DFT results

Task: estimate the DFT (r2SCAN) result for HfZrNi2Ge2 (P-4m2, tetragonal).
Answer: shear modulus G 90 GPa and Young's modulus (Y) 226 GPa

Q: What does DFT (r2SCAN) give for BaSi4O9 (Ama2, orthorhombic)?
A: The mean atomic volume is 15 Å3/atom.

Q: What does hybrid DFT (HSE06) give for LaThGeSi3 (Imm2, orthorhombic)?
A: The mean atomic volume is 22 Å3/atom.

Q: What does DFT (r2SCAN) give for a (0001)-oriented Co2Ir surface (P-3m1, trigonal) (slab: large)?
A: The r²SCAN adsorption energy of H is -0.28 eV, the r²SCAN adsorption energy of S is -1.53 eV and the difference in adsorption energies (H minus S) at the r²SCAN level is 1.25 eV.

Q: What does DFT (r2SCAN) give for MnPt2Zn2Al2 (R-3m, rhombohedral)?
A: The mean atomic volume is 15 Å3/atom.

Q: What does r²SCAN+U give for Fe2GaV3O12 (P-1, triclinic)?
A: The shear modulus G is 45 GPa and the Young's modulus (Y) is 116 GPa.

Task: estimate the DFT (r2SCAN) result for Y4ThN5 (R-3m, rhombohedral).
Answer: shear modulus G 113 GPa and Young's modulus (Y) 277 GPa

Q: What does r²SCAN+rVV10 give for OsTeS (P2_13, cubic)?
A: The volumetric mass density is 10.56 g/cc, the decomposition energy ΔE_d (compound minus competing phases) is 84 meV/atom and the atomization energy per atom is 4.98 eV/atom.

Task: estimate the DFT (r2SCAN) result for Li3CuHgZnSnSiS8 (P1, triclinic).
Answer: mean atomic volume 21 Å3/atom

Task: estimate the DFT (r2SCAN) result for SrB4O7 (C2, monoclinic).
Answer: bulk modulus K 171 GPa

Task: estimate the DFT (r2SCAN) result for a (40-3)-oriented Ti9N7 surface (C2/m, monoclinic).
Answer: surface energy γ 1.8 J m⁻²

Task: estimate the the study of a defect in HSE06 (with r²SCAN's lattice and size correction) result for oxygen-site fluorine (F_O) in Sr3As2O6 (R-3c, rhombohedral).
Answer: HSE06 depth of the F donor level below the CBM 2.35 eV, E_A − E_VBM of the defect (HSE06) 2.99 eV and deepest defect transition level measured from the nearer of the VBM and CBM (HSE06) 2.26 eV